When the (110) surface of WAgCu [I4mm] (13.5 Å film) is calculated with EAM (force field), the specific surface energy is 1.68 J m-2.